First-principles data

HSE06 hybrid DFT gives a (010) slab of Cs$_{2}$K$_{2}$O$_{4}$Os (C2/m, #12) (9.6 Å thin film) a largest spin moment on one atom of 0.998 μB.
r2SCAN+SOC predicts that a (11$\bar{2}$0) slab of AgCrTe$_{2}$ (R$\bar{3}$m, #166) (3.9 Å thin film) has a largest spin moment on one atom of 3.487 μB and a largest orbital moment on one atom, in size of 0.011 μB.